Simulation summary

* C15 PbAu2, +3.6% (110) biaxial strain: r2SCAN E(ε) − E(0) 16.33 meV per atom, average of the two in-plane principal stresses (tension taken as positive) 3.059 GPa
* ordered W0.25Mo0.75S2 [P-6m2, hexagonal], -2.4% (0001) biaxial strain: GFN1-xTB (tight binding) (remark: doubtful: it relaxed to a cell whose proportions differ from the given one's by over 8%) E(ε) − E(0) 13.14 meV per atom, average of the two in-plane principal stresses (tension taken as positive) -5.235 GPa
* NiRuGeSi [P21, monoclinic], +0.5% uniaxial strain parallel to [010]: PBE E(ε) − E(0) 0.165 meV per atom, uniaxial normal stress (compression negative) 0.788 GPa
* Cu2AgCo2 [C2/m, monoclinic], under uniaxial strain of +2% in the [001] direction, other dimensions fixed: EAM (force field) E(ε) − E(0) 2.450 meV per atom, uniaxial normal stress (compression negative) 3.013 GPa
* CuCa2 [Pnma, orthorhombic], +3.6% uniaxial strain parallel to [100]: PET-OMat-S (machine-learned potential) E(ε) − E(0) 3.158 meV per atom, uniaxial normal stress (compression negative) 0.923 GPa
* GeSi5N8 [Pm], +1.5% biaxial strain in the (001) plane, other dimensions held: PBE (remark: doubtful) E(ε) − E(0) 7.876 meV per atom
* ordered Mg0.5Cd0.5S0.25Se0.25Te0.5 [Pmm2, orthorhombic], +0.5% (001) biaxial strain: PET-OMat-S (machine-learned potential) E(ε) − E(0) 0.202 meV per atom, average of the two in-plane principal stresses (tension taken as positive) 0.210 GPa
* titanium orthosilicate [P2, monoclinic], -1.5% (100) biaxial strain: PBEsol E(ε) − E(0) 1.623 meV per atom, average of the two in-plane principal stresses (tension taken as positive) -0.711 GPa
* lead(II) oxide, two-dimensional (2D) nanosheet, under an in-plane biaxial strain of +1%: PBE E(ε) − E(0) 1.310 meV per atom, mean normal membrane stress (tension positive) 0.495 N/m
* ordered Sn0.2Si0.8 [R3m, rhombohedral], -0.75% (0001) biaxial strain: MACE-MPA-0 (machine-learned potential) E(ε) − E(0) 1.184 meV per atom, average of the two in-plane principal stresses (tension taken as positive) -1.091 GPa
* 3R-WS2 [R3m], +1% biaxial strain in the (10-10) plane: GFN1-xTB (tight binding) E(ε) − E(0) 1.517 meV per atom, average of the two in-plane principal stresses (tension taken as positive) 1.391 GPa
* alpha-cesium tin bromide, +1% (110) biaxial strain: PET-OMAD-S (machine-learned potential) E(ε) − E(0) 0.798 meV per atom, average of the two in-plane principal stresses (tension taken as positive) 0.334 GPa